First-principles data

RuSi2 (space group Fm-3m), on the lattice of CoSi2
functional: PET-MAD-S 1.6 (machine-learned potential)
remark: without LO-TO splitting
highest zone-center phonon: 402 cm-1

delta′-NbN (space group No. 194), P63/mmc before relaxation
functional: r²SCAN
formation energy: -1.36 eV/atom
expt.: NbN (phase not stated): formation enthalpy = -56.2 kcal/mol (298 K)

Sn3Si3N8 (space group C2)
functional: PBEsol
volume: 12.1 Å³/atom

Al4Se3S (space group No. 156)
functional: r²SCAN
calculated band gap: 1.46 eV

TiZrSr2O6 (space group No. 25)
functional: r²SCAN
density: 5.125 g/cm³
mean distance to the nearest neighbour: 2.095 Å
lattice constant a: 4.042 Å
lattice constant b: 8.000 Å
lattice constant c: 4.111 Å
mean distance from the Zr site to its 6 nearest neighbours: 2.061 Å

Hg4Ni (space group No. 229)
functional: WC
calculated band gap: 0.00 eV

NbInS2Se2 (space group No. 6), +1.5% strain along the [001] axis, no transverse cell relaxation
functional: PBE+D3(BJ)
energy relative to the unstrained cell: 0.968 meV/atom
uniaxial stress, positive in tension: 0.885 GPa

Ni3PtGeSi3 (space group No. 6)
functional: PBEsol
volume: 12.9 Å³/atom

PtLi2O2 (space group No. 71)
functional: rev-vdW-DF2
elastic Debye temperature: 372.5 K

Ti2ZrBa3O9 (space group No. 123), strained +4.5% in shear between [100] and [001]
functional: PBE
remark: doubtful
hole mass (harmonic mean over directions): 1.195 m_e

Sb4Ga4P5As3 (space group No. 8)
functional: PBE
volume: 25.4 Å³/atom

MoTa (space group No. 65), strained +1.2% in shear between [100] and [010]
functional: PET-MAD-S 1.6 (machine-learned potential)
lowest optical phonon at the zone centre (negative if imaginary): 143.3 cm⁻¹

NbZr2TaSi4 (space group No. 47)
functional: PBEsol
calculated band gap: 0.00 eV

TiCl2 (space group No. 164), pressure: 1.5 GPa
functional: PBE+D3(BJ)
volume: 18.2 Å³/atom

Zn3HgS3Se (space group No. 156)
functional: PBEsol+SOC
remark: doubtful: it includes the strain energy of another functional's geometry
formation energy: -0.59 eV/atom

VTi3O8 (space group No. 8), (001)-plane biaxial strain: +2%, cell clamped out of plane
functional: PET-OMat-S (machine-learned potential)
energy relative to the unstrained cell: 10.92 meV/atom
mean in-plane stress, positive in tension: 6.695 GPa